First-principles data

Compound, Symmetry, Functional, Maximum principal value of the molybdenum Born effective charge tensor [e]
Ca2TaMoO6, P21/c, derived from Berry phases for the Born charges (r²SCAN+U), 3.73
CaMoO3, Pnma, derived from Berry phases for the Born charges (r²SCAN+U), 6.39